DFT results

## tetragonal copper cadmium germanium selenide, point defect Co_{Cu}, 1/8 substitution
TASK results
remark: doubtful: the moment doesn't fit the electron count, so bands are partly filled on this k-mesh
cell spin magnetic moment: 2.185 Bohr magnetons
largest on-site spin moment: 2.103 Bohr magnetons

## antimony sulfobromide (Pnma), point defect V_{Br}^0, cell size N_atoms = 24
PBE+D3(BJ) results
remark: doubtful
cell spin magnetic moment: 0.332 Bohr magnetons
largest on-site spin moment: 0.041 Bohr magnetons